Simulation summary

* AgAlTe2 (I-42d): r2SCAN+rVV10 lowest optical phonon frequency at Γ 29 cm-1, highest Γ-point phonon frequency including LO–TO splitting 332 cm-1, maximum eigenvalue of the total (electronic + ionic) static dielectric tensor 9.43
* almandine (Fe3Al2Si3O12): r2SCAN+U lowest optical phonon frequency at Γ 103 cm-1
* ZnTi6N4 (P63/mmc): r2SCAN lowest optical phonon frequency at Γ -45 cm-1, frequency of the highest optical mode at q = 0 neglecting LO–TO splitting 593 cm-1
* LuVO3 perovskite: r2SCAN+U lowest optical phonon frequency at Γ 83 cm-1